Simulation summary

amorphous InGaZnO4, O atom (bonded to 2 In and 1 Zn; to 3 In and 1 Zn without the defect; 2.69 Å from the defect) at interstitial H (charge +1; as a hydroxyl; nearest metals Ga at 2.4 Å, In at 2.6 Å, Ga at 2.8 Å, Ga at 2.9 Å and Zn at 3.0 Å)
functional: LAK on r2SCAN geometries
remark: such values missed their lab check; a learned potential made the glass; includes a lasting rearrangement of the glass
¹⁷O C_Q: 2.67 MHz

amorphous multicomponent oxide with In, Ga and Zn cations in a mole ratio of 5:1:6, O atom (bonded to 3 In and 1 Zn at 1.99 to 2.28 Å), quenched sample no. 1, free of defects
functional: r2SCAN with semicore states
remark: such values missed their lab check; a learned potential made the glass
¹⁷O C_Q: 2.53 MHz

amorphous multicomponent oxide with In, Ga and Zn cations in a mole ratio of 1:1:2, O atom (bonded to 1 Ga and 3 Zn at 1.89 to 2.19 Å), quenched sample no. 2, free of defects
functional: r2SCAN with semicore states
remark: such values missed their lab check; a learned potential made the glass
¹⁷O C_Q: 2.49 MHz

amorphous In-Ga-Zn oxide (In:Ga:Zn = 1:4:1), O atom (bonded to 1 In, 2 Ga and 1 Zn; 2.47 Å from the defect) at an O vacancy (charge +2; the missing O was bonded to 3 Ga; nearest metals Ga at 1.8 Å, Ga at 2.1 Å, Ga at 2.3 Å, In at 2.8 Å and Ga at 3.3 Å)
functional: r2SCAN meta-GGA
remark: such values missed their lab check; a learned potential made the glass; includes a lasting rearrangement of the glass
¹⁷O C_Q: 3.70 MHz
η (EFG): 0.84

amorphous multicomponent oxide with In, Ga and Zn cations in a mole ratio of 4:1:1, O atom (bonded to 3 In; 2.92 Å from the defect) at interstitial H (charge +1; as a hydroxyl; nearest metals Ga at 2.4 Å, In at 2.6 Å, In at 2.6 Å, In at 2.9 Å and Ga at 3.2 Å)
functional: r2SCAN meta-GGA
remark: such values missed their lab check; a learned potential made the glass
¹⁷O C_Q: 6.08 MHz
η (EFG): 0.43

amorphous multicomponent oxide with In, Ga and Zn cations in a mole ratio of 4:2:3, O atom (bonded to 1 In and 2 Ga at 1.96 to 2.22 Å), quenched sample no. 1, free of defects
functional: LAK on r2SCAN geometries
remark: such values missed their lab check; a learned potential made the glass; the sign means little, as η is near 1
¹⁷O C_Q: 3.23 MHz

amorphous In-Ga oxide (In:Ga = 1:1), O atom (bonded to 2 In and 2 Ga at 1.88 to 2.27 Å), defect-free, quenched sample 4
functional: r2SCAN meta-GGA
remark: such values missed their lab check; a learned potential made the glass
¹⁷O C_Q: -3.35 MHz
η (EFG): 0.48

amorphous multicomponent oxide with In, Ga and Zn cations in a mole ratio of 5:1:3, O atom (bonded to 1 In and 2 Ga; 1.65 Å from the defect) at interstitial H (charge -1; as a hydroxyl; nearest metals Ga at 2.4 Å, In at 2.4 Å, In at 2.7 Å, Ga at 2.9 Å and In at 2.9 Å)
functional: LAK on r2SCAN geometries
remark: such values missed their lab check; a learned potential made the glass; the structure isn't a minimum in HSE06; metals trap two of the electrons, and in HSE06 such forms are almost never as stable as charge +1; includes a lasting rearrangement of the glass
¹⁷O C_Q: 4.67 MHz

amorphous Ga2O3, O atom (bonded to 3 Ga; 3.80 Å from the defect) at interstitial H (charge +1; as a hydroxyl; nearest metals Ga at 2.4 Å, Ga at 2.5 Å, Ga at 2.7 Å, Ga at 3.1 Å and Ga at 3.3 Å)
functional: HSE06 on r2SCAN geometries
remark: such values missed their lab check; a learned potential made the glass; includes a lasting rearrangement of the glass
¹⁷O C_Q: 5.90 MHz

amorphous multicomponent oxide with In, Ga and Zn cations in a mole ratio of 2:1:1, O atom (bonded to 1 In, 1 Ga and 1 Zn; to 2 In, 1 Ga and 1 Zn without the defect; 3.01 Å from the defect) at an O vacancy (charge +2; the missing O was bonded to 2 In and 1 Ga; nearest metals In at 2.2 Å, Ga at 2.7 Å, Zn at 2.7 Å, In at 2.7 Å and Zn at 3.0 Å)
functional: HSE06 on r2SCAN geometries
remark: such values missed their lab check; a learned potential made the glass; the sign means little, as η is near 1
¹⁷O C_Q: -4.06 MHz

amorphous In-Zn oxide (In:Zn = 1:1), O atom (bonded to 3 In at 2.03 to 2.11 Å), defect-free, quenched sample 4
functional: LAK on r2SCAN geometries
remark: such values missed their lab check; a learned potential made the glass
¹⁷O C_Q: 4.71 MHz

amorphous GaZnO_x (Ga/Zn = 2/1), O atom (bonded to 2 Ga and 1 Zn at 1.81 to 1.93 Å), quenched sample no. 1, free of defects
functional: r2SCAN with semicore states
remark: such values missed their lab check; a learned potential made the glass
¹⁷O C_Q: 5.26 MHz